Formula & Theory & Shortest nearest-neighbor distance across the interface [Å] & Interface dipole (ID) [eV] \\
\hline
Fm$\bar{3}$m Au (110) grown on P4mm PbTiO$_{3}$ (100) & r²SCAN+rVV10 & 2.32 & 1.53 \\
Fm$\bar{3}$m Pt (100) grown on P6$_{3}$mc GaN (10$\bar{1}$0) & r²SCAN+rVV10 & 2.06 & 0.677 \\